According to BLYP, the (010) surface of Pt$_{3}$Fe$_{2}$ in Fdd2 (film thickness 12.9 Å) (remark: doubtful: it includes the strain energy of another functional's geometry) has a surface energy per unit area of 1.40 J m-2. According to HSE, the (010) surface of Pd6ZnIn5 in C2/m (13.7 Å film) (remark: doubtful: it includes the strain energy of another functional's geometry) has a surface energy per unit area of 0.91 J m-2. At the HSE level, the (11$\bar{2}$0) surface of AlCoRhRu in P3m1 (film thickness 5.4 Å) (remark: doubtful: it includes the strain energy of another functional's geometry) shows a surface energy per unit area of 2.08 J m-2. At the HSE level, the (11-20) surface of Al2BP2As in P3m1 (5.5 Å film) (remark: doubtful: it includes the strain energy of another functional's geometry) shows a surface energy per unit area of 0.97 J m-2.